DFT results

LAK run on In8Te3Se3S2 [Pm], biaxial ε∥ = -1%, (001) plane finished: calculated minimum direct band gap = 1.195 eV
PBE+U run on AgCrO2 [C2/m] finished: maximum local spin moment = 2.921 μ_B
GGA-PBE run on Co4NiAl5 [P4/m], biaxial ε∥ = -2.4%, (001) plane finished: lattice parameter a = 6.264 Å, c-axis length = 2.960 Å, ρ_calc = 6.140 g/cm³, mean nearest-neighbour (NN) spacing = 2.468 Å, minimum first-shell coordination distance d_min of Al = 2.463 Å, maximum first-shell bond length around aluminum = 2.960 Å
rev-vdW-DF2 run on HfMoS2Te2 [P3m1], biaxial ε∥ = -0.8%, (0001) plane finished: atomic volume = 23.1 A^3/atom
PET-OMAD-S (machine-learned potential) run on GaAlSb2 [C2/m], biaxial ε∥ = -2%, (001) plane finished: atomic volume = 22.3 A^3/atom
MACE-MPA-0 (machine-learned potential) run on TaWCo6 [Fm-3m] finished: ΔHf = -0.13 eV/atom
GGA-PBEsol run on NbP [I41md] finished: lattice parameter a = 3.319 Å, c-axis length = 11.28 Å, ρ_calc = 6.621 g/cm³, mean nearest-neighbour (NN) spacing = 2.517 Å, minimum first-shell coordination distance d_min of Nb = 2.517 Å, maximum first-shell bond length around niobium = 2.523 Å [lab value: a = 3.325, c = 11.38 Å (NbP type, room-temperature phase), density = 6.5 g/cm³ (tetragonal, 298 K)]
GGA-PBE run on GeWO5 [I4mm] finished: calculated minimum direct band gap = 2.125 eV
LDA run on Zr3Ag3Hg2 [Pmm2] finished: density of states within about 0.2 eV of the Fermi energy = 0.613 states/eV per atom
GGA-PBEsol run on Mn2CrO4 [C2/c] finished: net spin moment = 0.29 μB/atom [lab value: Mn2CrO4 (spinel): saturation moment per atom = 0.154 μB]
GGA-PBEsol run on Nb2AlC MAX phase, biaxial ε∥ = +2%, (11-20) plane finished: density of states within about 0.2 eV of the Fermi energy = 0.413 states/eV per atom, elastic strain energy = 12.50 meV/atom, mean in-plane normal stress in the tension-positive convention = 6.920 GPa
RPBE run on BTaC2 [P63mc] finished: lowest zone-centre optic mode frequency (negative when imaginary) = -79.88 cm-1
r²SCAN run on Lu3GeN3O2 [Fmm2] finished: ΔHf = -2.06 eV/atom
LDA run on AlGa3N4 [Cm], +1.5% shear, axes [001] and [010] finished: elastic strain energy = 0.884 meV/atom, tangential stress = 1.737 GPa
PBE+D3(BJ) run on SbB2As3 [P-6m2], biaxial ε∥ = -1%, (0001) plane (remark: doubtful) finished: c-axis length = 24.25 Å, ε⊥ (normal to the (0001) plane) = -0.226 %
MACE-MPA-0 (machine-learned potential) run on CaPt3O6 [Cmmm] finished: lowest zone-centre optic mode frequency (negative when imaginary) = 106.1 cm-1